Computed values

- the reaction MoCl4* + B* → MoCl3* + BCl* on Mo(111): optB88-vdW//rev-vdW-DF2 (remark: this method puts whole depositions too far uphill) ΔE of reaction with adsorbates at infinite separation -1.21 eV